Calculated properties

According to r²SCAN, AgO (P4₂/mmc, #131) (wavelength: 633, thickness: 10) has a b* of -19, a chroma C* of 21, a solar-weighted absorptance of a planar surface of 53 %, a visible light transmittance of a film 10 nm thick of 69 %, a width of the energy window where the principal components of Re ε differ in sign of 0.01 eV and a reflectance difference between polarizations at 633 nm of 15 points.

At the PBEsol level, SrYPd₄Ga₂ (P6̄m2, #187) (wavelength: 800, thickness: 10) shows a b* of 5, a chroma C* of 9, a solar-weighted absorptance of a planar surface of 37 %, a visible light transmittance of a film 10 nm thick of 45 %, a width of the energy window where the principal components of Re ε differ in sign of 0.00 eV and a reflectance difference between polarizations at 800 nm of 43 points.